Simulation summary

| Crystal | Space group | Theory | Remark | Electron effective mass m* [m_e] |
|---|---|---|---|---|
| monoclinic Al2InGa3P6 | Cm | GGA-PBE | doubtful | 0.24 |